{"compound": "FeSi-type ruthenium monosilicide", "space_group": "P2_13, No. 198", "system": "point defect F(Si)", "method": "DD-RSH-CAM", "shortest F–Ru bond length, q = +1 [angstrom]": 2.17, "Δr(F) from the lattice site, q = +1 [angstrom]": 0.27, "shortest F–Ru bond length, q = 0 [angstrom]": 2.09, "Δr(F) from the lattice site, q = 0 [angstrom]": 0.35, "shortest F–Ru bond length, q = -1 [angstrom]": 2.09, "Δr(F) from the lattice site, q = -1 [angstrom]": 0.44}